Calculated properties

transition-state theory on optB88-vdW//r2SCAN+rVV10 gives the reaction Hf(MeCp)2Me(OMe) → Hf(MeCp)2(OMe)* + Me* (opening one of the surface's Si-O bonds; Hf(MeCp)2Me(OMe) = methoxo(methyl)bis(methylcyclopentadienyl)hafnium) on a-SiO2 surface terminated by 4.1 Si-CH3 nm⁻² (1.45 nm² cell, gas at 10 Pa) (remark: r2SCAN+rVV10 missed its lab check on sticking probabilities; a lower path may exist; may include the release of crowding strain; one patch of a glass that a learned potential made; the slab may have a lower form) a log10 of net reaction events per site per second at 150 °C, disregarding competing reactions of -18.3, a log10 of net reaction events per site per second at 250 °C, disregarding competing reactions of -15.5, a log10 of net reaction events per site per second at 350 °C, disregarding competing reactions of -13.7 and a log10 of net reaction events per site per second at 450 °C, disregarding competing reactions of -12.3.

transition-state theory on rev-vdW-DF2//r2SCAN+rVV10 gives the reaction [C2H3O2]* + HfCp2Cl2 → Cl* + [C2H3O2]Hf(C5H5)2Cl (HfCp2Cl2 = dichlorobis(cyclopentadienyl)hafnium) at a full inhibitor layer of acetic acid (bound by AcOH + NH2* → C2H3O2* + NH3; 4.3 per nm²) on amorphous Si3N4 with surface densities of 4.3 NH2 and 4.3 NH per nm² (1.16 nm² cell, gas at 10 Pa) (remark: not checked against measurements; from a constrained structure, not a true saddle; its edge-sharing tetrahedra may be unusually reactive; one patch of a glass that a learned potential made; the slab has a lower form; with estimated vibrations) a log10 of net reaction events per site per second at 150 °C, disregarding competing reactions of -22.8, a log10 of net reaction events per site per second at 250 °C, disregarding competing reactions of -18.9 and a log10 of net reaction events per site per second at 350 °C, disregarding competing reactions of -16.3.

transition-state theory on optB88-vdW//r2SCAN+rVV10 predicts that the reaction O-H* + HfCp(NMe2)3 → O-Hf(C5H5)(NMe2)2* + HNMe2 (HfCp(NMe2)3 = (cyclopentadienyl)tris(dimethylamido)hafnium) at a full inhibitor layer of iodoethane (bound by EtI → C2H5* + I*; 1.7 per nm²) on amorphous HfO2 with 6.7 OH per nm² (1.19 nm² cell, gas at 10 Pa) (remark: not checked against measurements; a spectator ligand has slipped on or left its metal; from a constrained structure, not a true saddle; one patch of a glass that a learned potential made; with estimated vibrations) has a log10 of net reaction events per site per second at 150 °C, disregarding competing reactions of -2.0, a log10 of net reaction events per site per second at 250 °C, disregarding competing reactions of -3.0 and a log10 of net reaction events per site per second at 350 °C, disregarding competing reactions of -3.6.

transition-state theory on rev-vdW-DF2//r2SCAN+rVV10 predicts that the reaction [C4H7O2]* + Hf(NMe2)4 → NMe2* + [C4H7O2]Hf(NMe2)3* (Hf(NMe2)4 = tetrakis(dimethylamido)hafnium) at a full inhibitor layer of butanoic acid (bound by nPrCOOH → C4H7O2* + ½ H2; 6.3 per nm²), less one molecule per cell, on bare Ru(0001) surface (1.57 nm² cell, gas at 10 Pa) (remark: not checked against measurements; from a constrained structure, not a true saddle; the final products' energy is unknown; with estimated vibrations) has a log10 of net reaction events per site per second at 150 °C, disregarding competing reactions of -74.9, a log10 of net reaction events per site per second at 250 °C, disregarding competing reactions of -61.9 and a log10 of net reaction events per site per second at 350 °C, disregarding competing reactions of -53.0.

transition-state theory on rev-vdW-DF2//r2SCAN+rVV10 gives the reaction O-H* + MoO2Cl2 → O-MoO2Cl* + HCl at a full inhibitor layer of 1-octanethiol (bound by OctSH + OH* → C8H17S* + H2O; 4.5 per nm²), less one molecule per cell, on amorphous Al2O3 with 7.2 OH per nm² (1.11 nm² cell, gas at 10 Pa) (remark: not checked against measurements; one patch of a glass that a learned potential made; the slab has a lower form; with estimated vibrations) a log10 of net reaction events per site per second at 250 °C, disregarding competing reactions of -2.6, a log10 of net reaction events per site per second at 400 °C, disregarding competing reactions of -2.1 and a log10 of net reaction events per site per second at 550 °C, disregarding competing reactions of -1.7.

transition-state theory on r2SCAN+rVV10 gives the reaction aniline → NHPh* + H* (by N-H scission, with the H going to the surface's O) on (2×1)-O/W(110) with 1/2 ML of O at 3-fold sites (1.13 nm² cell, gas at 10 Pa) (remark: this method missed its lab check on sticking probabilities; the product can fall back, so it assumes a further step that takes 1 s; with estimated vibrations) a log10 of net reaction events per site per second at 150 °C, disregarding competing reactions of -5.8, a log10 of net reaction events per site per second at 250 °C, disregarding competing reactions of -6.7, a log10 of net reaction events per site per second at 350 °C, disregarding competing reactions of -7.9 and a log10 of net reaction events per site per second at 450 °C, disregarding competing reactions of -8.8.